DFT results

[LAK on r2SCAN geometries] a-InGaZnO4 (cooling rate 270 K/ps), O atom (bonded to 2 In and 1 Zn; 3.04 Å from the defect) at an O vacancy (charge 0; the missing O was bonded to 2 In and 2 Zn; nearest metals Zn at 1.7 Å, In at 1.9 Å, In at 2.1 Å, Zn at 2.6 Å and Zn at 3.2 Å) (remark: such values missed their lab check; a learned potential made the glass): ¹⁷O quadrupolar coupling constant C_Q = 4.05 MHz